DFT results

bare WC(0001), ending in W versus amorphous Si3N4 with 4.3 NH2 and 4.3 NH per nm², initial uptake of MoF6 with no inhibitor, precursor at 10 Pa by transition-state theory on rev-vdW-DF2//r2SCAN+rVV10 (no better than guessing on published processes) (remark: this method missed its lab check on sticking probabilities; first steps on ideal surfaces, not a film's selectivity; one patch of a glass that a learned potential made; the slab has a lower form; this approach missed its lab check on selectivity; uptake on WC(0001) may be too high) → log10 of the uptake rate on WC(0001) over that on Si3N4 (250 °C) 2.2, log10 of the uptake rate on WC(0001) over that on Si3N4 (400 °C) 2.9, log10 of the uptake rate on WC(0001) over that on Si3N4 (550 °C) 3.3